Simulation summary

Crystal	Space group	Case	Method	Remark	Result
BaSeS2	P-421m	mobile electrons	r²SCAN with spin–orbit coupling	-	peak thermoelectric power factor per relaxation time at 300 K for a thermopower magnitude of 100 μV/K or more 3.8 ×10¹⁰ W/(m K² s)
CuGaOS	P21/c	-	HSE06 with spin–orbit coupling	-	ratio of electrical conductivity to relaxation time along the highest-conductivity axis at 900 K without doping 0.0030 ×10¹⁸ per Ω m s; relaxation-time-normalized conductivity at 900 K (undoped, second-highest principal value) 0.0028 ×10¹⁸ per Ω m s; lowest principal conductivity over scattering time at 900 K without doping 0.0026 ×10¹⁸ per Ω m s
Hg2As3Br	C2/c	-	r²SCAN with spin–orbit coupling	The undoped crystal's own electrons and holes change the coefficient by 10 μV/K or more up to 10¹⁸ per cm³ at 900 K, and the second set's often at heavier doping and lower temperature too. Those values hang on the gap, and on giving electrons and holes the same relaxation time. r2SCAN usually makes a gap too narrow. HSE06 gives these bands a gap of 1.45 eV	thermoelectric power of the undoped crystal at 600 K with density-of-states scattering -749 μV K⁻¹; thermoelectric power of the undoped crystal at 900 K with density-of-states scattering -535 μV K⁻¹
ordered Ba0.5Ca0.5Te2	P4/nbm	mobile electrons	r²SCAN with spin–orbit coupling	The undoped crystal's own electrons and holes change the coefficient by 10 μV/K or more up to 10¹⁹ per cm³ at 600 K and up to 10²⁰ at 900 K, and the second set's often at heavier doping and lower temperature too. Those values hang on the gap, and on giving electrons and holes the same relaxation time. r2SCAN usually makes a gap too narrow. HSE06 gives these bands a gap of 0.80 eV	thermopower S with 1e+18 carriers/cm³ at 300 K -614 μV K⁻¹; thermopower S with 1e+19 carriers/cm³ at 300 K -417 μV K⁻¹; thermopower S with 1e+20 carriers/cm³ at 300 K -230 μV K⁻¹; thermopower S with 1e+21 carriers/cm³ at 300 K -96 μV K⁻¹
InSiO3	P-31m	at 600 K	r2SCAN	-	median phonon mean free path for heat conduction 120 nm; v_median of heat-carrying phonons 3.7 km/s; median lifetime of the phonons responsible for heat conduction 23 ps
MgGeSb2	I-42d	valence-band holes	r²SCAN with spin–orbit coupling	The undoped crystal's own electrons and holes change the coefficient by 10 μV/K or more up to 10¹⁸ per cm³ at 600 K and up to 10¹⁹ at 900 K, and the second set's often at heavier doping and lower temperature too. Those values hang on the gap, and on giving electrons and holes the same relaxation time. r2SCAN usually makes a gap too narrow. HSE06 gives these bands a gap of 0.87 eV	peak thermoelectric power factor per relaxation time at 300 K for a thermopower magnitude of 100 μV/K or more 4.2 ×10¹⁰ W/(m K² s)
CaGeO3 perovskite	Pnma	at 600 K	r2SCAN	-	frequency ω at which the normalized cumulative κL reaches 50% 95 cm⁻¹; frequency ω at which the normalized cumulative κL reaches 90% 354 cm⁻¹
B-type erbium oxyorthosilicate	-	at 300 kelvin	r2SCAN	-	ω at 50% κph accumulation (100 nm grains) 58 cm⁻¹; ω at 90% κph accumulation (100 nm grains) 186 cm⁻¹